Simulation summary

| Crystal | Space group | Case | Theory | Remark | Result |
|---|---|---|---|---|---|
| Hf3Pd4As4 | Pm | - | HSE06 with spin–orbit coupling | - | S (undoped, highest-σ direction, 300 K) -16 μV K⁻¹; S (undoped, highest-σ direction, 600 K) -10 μV K⁻¹; S (undoped, highest-σ direction, 900 K) 3 μV K⁻¹; S (undoped, second-best conducting axis, 300 K) -5 μV K⁻¹; S (undoped, second-best conducting axis, 600 K) -1 μV K⁻¹; S (undoped, second-best conducting axis, 900 K) -3 μV K⁻¹ |
| CuPtRhS4 | Imma | temp. 300 K | DFT-r2SCAN | - | cubic anharmonicity of the forces at classical thermal amplitudes as a percentage of the harmonic term 14; four-phonon percentage of the total scattering rate of heat-carrying phonons 12; percentage contribution of tunneling to thermal conductivity 1 |
| In7AlSb8 | F-43m | - | HSE06 with spin–orbit coupling | - | undoped thermopower S at 300 K with relaxation time inversely proportional to the DOS -600 μV K⁻¹; undoped thermopower S at 600 K with relaxation time inversely proportional to the DOS -282 μV K⁻¹; undoped thermopower S at 900 K with relaxation time inversely proportional to the DOS -184 μV K⁻¹ |
| BiS2 | C2/m | - | r2SCAN+rVV10 and r2SCAN | - | strongest IR peak position 75 cm-1; intensity of the strongest IR band 671 km/mol; total intensity of the IR-active modes 1807 km/mol; frequency of the highest polar LO mode 299 cm-1 |
| LaBN2 | P-1 | - | DFT-r2SCAN | - | pressure coefficient of the highest-frequency mode 4.1 cm-1/GPa; Grüneisen parameter of the highest-frequency mode 0.40; lowest mode Grüneisen parameter γi, excluding modes below 50 cm-1 -0.12; bulk modulus of elasticity 119 GPa |
| Ca3Cu2Zn2As4 | P-3m1 | - | HSE06 with spin–orbit coupling | - | 300 K intrinsic carrier concentration 7.2e+13 per cm³; 600 K intrinsic carrier concentration 1.1e+17 per cm³; 900 K intrinsic carrier concentration 1.7e+18 per cm³ |
| GeSi | P-6m2 | - | DFT-HSE06 | - | optical permittivity ε_opt 12.2; refractive index 3.49; optical anisotropy Δn 0.163; reflectance in the transparent region below the gap 0.308; electronic polarisability 8.03 Å³ per formula unit |
| MnPtTeO6 | P-31c | temp. 600 K | r2SCAN+U | - | 50% quantile of the κL-weighted phonon frequency distribution 72 cm-1; 90% quantile of the κL-weighted phonon frequency distribution 152 cm-1 |
| Ba2CdAs2 | Cmc21 | free carriers (electrons) | HSE06 with spin–orbit coupling | - | maximum power factor divided by relaxation time at 300 K 1.6 ×10¹⁰ W/(m K² s); maximum power factor divided by relaxation time at 600 K 5.7 ×10¹⁰ W/(m K² s); maximum power factor divided by relaxation time at 900 K 12 ×10¹⁰ W/(m K² s) |
| Li3NbO4 | P2/c | - | DFT-r2SCAN | - | constant-volume specific heat capacity at 298 K 0.845 kJ/(kg K) |
| YCrOTe2 | C2/m | temp. 300 K | DFT-r2SCAN | metallic, and in good metals electrons carry most of the heat; the lattice part leaves out scattering by electrons, so may be too high | κ_lat (a axis) 2.9 W m-1 K-1; lattice thermal conductivity κl in the b direction 5.1 W m-1 K-1; lattice thermal conductivity along the c axis 1.8 W m-1 K-1 |
| CrBON | Pmc21 | at 600 K | DFT-r2SCAN | - | cubic anharmonicity of the forces at classical thermal amplitudes as a percentage of the harmonic term 17; four-phonon percentage of the total scattering rate of heat-carrying phonons 10; percentage contribution of tunneling to thermal conductivity 4 |
| Mg2V2O7 | C2/c | temp. 300 K | DFT-r2SCAN | - | phonon thermal conductivity in the a direction inside one 100 nm grain 2.5 W m-1 K-1; phonon thermal conductivity in the b direction inside one 100 nm grain 2.4 W m-1 K-1; single-grain lattice thermal conductivity κl (c axis, 100 nm grain) 3.3 W m-1 K-1 |
| Ag2GaAlO4 | P-3m1 | - | DFT-r2SCAN | - | Δa/a0 in percent at a ΔV/V0 of 1% 0.39; axial strain εc (%) at a volume strain of 1% 0.22 |
| Sm2O2Se | P-3m1 | - | DFT-r2SCAN | - | electron polaron coupling constant α 1.57; conduction-band polaron binding energy 80 meV; effective mass of the electron polaron 0.82 m0; αh 1.95; hole polaron binding energy 100 meV; polaron-renormalised hole mass 1.3 m0 |
| Ti3O5(OH)2 | C2/m | electrons | HSE06 with spin–orbit coupling | - | maximum power factor divided by relaxation time at 300 K 9.9 ×10¹⁰ W/(m K² s); maximum power factor divided by relaxation time at 600 K 16 ×10¹⁰ W/(m K² s); maximum power factor divided by relaxation time at 900 K 19 ×10¹⁰ W/(m K² s) |
| KPt2S3 | R-3m | temp. 300 K | DFT-r2SCAN | - | 50% quantile of the κL-weighted phonon frequency distribution 38 cm-1; 90% quantile of the κL-weighted phonon frequency distribution 158 cm-1 |
| YCuZnAs2 | P3m1 | at 300 K | DFT-r2SCAN | - | median velocity of phonons carrying heat along the best-conducting direction 2.0 km/s; median lifetime of heat-carrying phonons along the direction of highest thermal conductivity 11 ps |
| KDyP4O12 | C2/c | - | DFT-r2SCAN | without LO-TO splitting | highest phonon wavenumber at q = 0 (without LO–TO splitting) 1357 cm-1 |
| BaSn2O3 | C2/c | electrons | HSE06 with spin–orbit coupling | - | Seebeck coefficient α for a doping density of 1e+18/cm³ at 900 K -672 μV K⁻¹; Seebeck coefficient α for a doping density of 1e+19/cm³ at 900 K -474 μV K⁻¹; Seebeck coefficient α for a doping density of 1e+20/cm³ at 900 K -275 μV K⁻¹; Seebeck coefficient α for a doping density of 1e+21/cm³ at 900 K -85 μV K⁻¹ |
| K2Hg3Ge2S8 | C2 | - | r2SCAN+rVV10 and r2SCAN | signs depend on the cell's orientation | piezoelectric modulus d14 5.6 pC/N; piezoelectric modulus d16 -3.2 pC/N; piezoelectric modulus d21 -2.6 pC/N; piezoelectric modulus d22 2.5 pC/N; piezoelectric modulus d23 1.4 pC/N; piezoelectric modulus d25 2.1 pC/N |
| Nb4CoSi | P4/mcc | - | DFT-r2SCAN | - | ħω_max 52 meV |
| lautite (CuAsS) | Pnma | As 3d core level, reference: arsenic, in space group 166 | DFT-r2SCAN | - | BE relative to EF 42.08 eV; core-level binding energy shift 0.38 eV; ΔBE (initial-state contribution) 0.48 eV; final-state contribution to the CLS -0.10 eV |
| CdZn4Se5 | I-4m2 | - | DFT-HSE06 | - | optical permittivity ε_opt 6.09; refractive index 2.47; optical anisotropy Δn 0.010; reflectance in the transparent region below the gap 0.179; electronic polarisability 35.8 Å³ per formula unit |